Compound & Symmetry & Case & Method & Remark & Result & observed \\
\hline
hexagonal TaN & No. 194 & -0.5% biaxial strain in the (11-20) plane & PBEsol & - & density of states within about 0.2 eV of the Fermi level 0.169 states/eV per atom; mean Fermi velocity 4.179 10⁵ m/s & - \\
cubic V$_{6}$AlP & No. 200 & - & PBEsol & - & density of states within about 0.2 eV of the Fermi level 1.357 states/eV per atom & - \\
cubic Ba$_{2}$TiMnO$_{6}$ & No. 225 & - & r2SCAN & not the ground state & largest spin moment on one atom 2.737 μB & - \\
trigonal K$_{3}$LiCr$_{2}$O$_{8}$ & No. 164 & - & HSE06 & - & calculated smallest direct gap 4.253 eV & - \\
monoclinic LuScTa$_{2}$O$_{8}$ & No. 8 & -3% uniaxial strain along [100], other dimensions held & PET-MAD-S 1.6 (machine-learned potential) & - & energy relative to the unstrained cell 10.54 meV/atom; uniaxial stress, positive in tension -8.102 GPa & - \\
orthorhombic NbTiSiGe & No. 47 & - & PET-OMAD-S (machine-learned potential) & - & energy of formation -0.45 eV per atom & - \\
beta-TeO$_{3}$ & - & - & r2SCAN & - & lowest optical phonon at the zone centre (negative if imaginary) 226.5 cm⁻¹ & - \\
defect chalcopyrite MnGa$_{2}$S$_{4}$ & - & spins alternating (101) planes & PBEsol & - & density 3.620 g/cm³; mean distance to the nearest neighbour 2.314 Å & MnGa2S4 (α, C2/c): density 3.6 g/cm³ (X-ray density) \\
Cs4PbCl6 & R-3c & -1.6% biaxial strain in the (11-20) plane & PBE & - & mean electron mass 1.18 electron masses & - \\
Ba2CdOsO6 & Fm-3m & at 3 GPa & HSEsol & - & net moment 0.20 μB per atom & - \\
trigonal Sn$_{2}$GeSeTe$_{2}$ & No. 164 & - & PBE & - & lowest optical phonon at the zone centre (negative if imaginary) -59.25 cm⁻¹ & - \\
rhombohedral CoNi & No. 166 & - & LDA & - & density of states within about 0.4 eV of the Fermi level 1.239 states/eV per atom; spin polarisation near the Fermi level -60.24 %; largest spin moment on one atom 1.599 μB & CoNi (Fm-3m): ordered moment 1.8 μB (for Co, neutron diffraction) \\
tetragonal Mn$_{3}$Fe$_{3}$GaGe & No. 99 & +2.25% biaxial strain in the (001) plane & PBE & - & volume 12.3 Å³ per atom & - \\
Hg2SSe & P-4m2 & +0.5% biaxial strain in the (001) plane & PBEsol+D3 & - & energy relative to the unstrained cell 0.116 meV/atom; mean in-plane stress, positive in tension 0.169 GPa & - \\
tetragonal GeSc$_{2}$Se$_{2}$Te$_{2}$ & No. 119 & -2.4% biaxial strain in the (001) plane & LDA & - & volume 23.6 Å³ per atom & - \\
ScInGaN3 & P3m1 & - & LDA & - & energy of formation -1.05 eV per atom & - \\